We ran MGGAC on the (100) surface plane of tetragonal TaW4 in I4/m (d_slab = 17.8 Å) and found that its density of states within about 0.2 eV of the Fermi level is 0.529 states/eV per atom. We ran r²SCAN on the (010) surface of Cu5Sb in C2/m (3.7 Å film) (remark: doubtful) and found that its density of states within about 0.2 eV of the Fermi level is 0.296 states/eV per atom.